DFT results

MgAl2Si2 [P-3m1] / r²SCAN / density 2.34 g/cm^3 / formation energy with respect to competing phases 38 meV atom⁻¹ / cohesive energy (E$_{coh}$) 3.67 eV/atom / DOS at the Fermi level 0.13 per eV per atom
intermetallic EuGa$_2$ [Imma] / GGA-PBE / density 7.22 g/cm^3 / formation energy with respect to competing phases -30 meV atom⁻¹ / cohesive energy (E$_{coh}$) 2.97 eV/atom / DOS at the Fermi level 0.62 per eV per atom
Ba$_2$CuO$_2$I$_2$ [I4/mmm] / r²SCAN / V/N 26 Å³/atom
lanthanum gallium germanide La$_2$GaGe$_2$ [C2/c] / r²SCAN / maximum local magnetic moment 0.10 μB / net magnetization 0.05 T / absolute spin polarisation at the Fermi level 17 % / lowest energy among non-FM spin configurations, referenced to FM 3 meV per magnetic atom
Sr$_6$N$_3$H$_2$I [P$\bar{3}$m1] / HSE / theoretical E$_g$ (direct) 2.82 eV
intermetallic LiZrCo$_4$ [F$\bar{4}$3m] / the learned potential PET-OMATPES, at its own relaxed structure and not DFT's / mean atomic volume of the MLFF-optimized structure 13.01 Å³/atom / formation energy from a machine learning potential at its own optimized geometries -0.092 eV/atom / MLIP energy above competing phases (MLIP-relaxed structures) 84 meV atom⁻¹
titanium osmium arsenide Ti$_6$OsAs$_2$ [P$\bar{6}$2m] / r²SCAN / formation energy per atom -0.7 eV/atom
NaSr$_2$IO$_6$ [P2$_1$/c] / HSE / net magnetization 0.0 μB/atom
ScHfIr8 [Amm2], no spin / r²SCAN / V/N 15 Å³/atom
Mg2BiI [P-3m1] / r2SCAN+rVV10 / V/N 31 Å³/atom
potassium rhodium thallium hydride KRhTlH$_7$ [Cm] / HSE / theoretical VBM–CBM gap 3.3 eV
LiNdMg₂ [No. 225] / r²SCAN (remark: 4f moments left out) / net magnetization 0.0 μB/atom